First-principles data

compound	functional	theoretical largest energy gap near the Fermi level [eV]	theoretical occupied-unoccupied gap [eV]
tetragonal Rb₂KInF₆	DD-PBE0	11.19	11.19